Computed values

## tungsten (W) (space group Pm-3n), Si_i migration
PBEsol on r2SCAN geometries results
remark: not checked against measurements; activation energies built on it missed their lab check
migration barrier in all three dimensions: 0.25 eV

## NiSi2 (space group Fm-3m), La migration by the vacancy mechanism, on Si's site, paired with a vacancy of Si
optB86b-vdW on r2SCAN geometries results
remark: not checked against measurements; an upper bound; activation energies built on it missed their lab check
migration barrier in all three dimensions: 1.81 eV

## hafnium monocarbide (HfC) (space group Fm-3m), Os diffusing by the vacancy mechanism, replacing hafnium, with a hafnium-site vacancy as its partner
r2SCAN results
remark: not checked against measurements; a lower path may be missing; activation energies built on it missed their lab check
migration barrier in all three dimensions: 5.12 eV
maximum saddle-point energy of the dopant-moving jumps, with the lowest dopant–vacancy pair as zero: 4.94 eV

## niobium disilicide (NbSi2) (space group P6222), Be_i migration
RPBE on r2SCAN geometries results
remark: not checked against measurements
E_m along [100]: 1.60 eV
migration barrier in all three dimensions: 1.93 eV
transition-state solution energy of Be, highest saddle, vs. elemental bulk Be: 2.89 eV

## diffusion of the interstitial N along the coincidence interface of C54 TiSi2(001) with Si-terminated 3C-SiC(111), surface meshes matched 3:7, azimuthal rotation 10.7°, epitaxial strains in SiC of 1.6% and 1%, Miller indices for a < b < c
PBEsol results
remark: the same calculation in r2SCAN missed its lab check; an idealized interface
E_m along [110]: 2.28 eV
migration barrier in the plane, perpendicular to [110]: 2.28 eV
lowest-direction migration energy relative to bulk: 1.47 eV
migration barrier in the easiest direction minus the bulk's, plus the segregation energy: -0.86 eV

## diffusion of the substitutional Ti–Rh-vacancy pair along the Σ3 (112)[1-10] STGB of CsCl-type RhAl
PBEsol results
remark: not checked against measurements; a path might leave an antisite behind
E_m along [1-10]: 3.07 eV

## α-quartz germania (space group P3121), B_i migration, path: the lowest for long-range travel along one line, charge +3
PBEsol results
remark: depends on the cell's size; not checked against measurements
migration energy: 0.58 eV

## diffusion of the pair of substitutional Ta and a vacancy on Al sites in bulk CsCl-type IrAl
PBEsol results
remark: not checked against measurements
E_m: 4.22 eV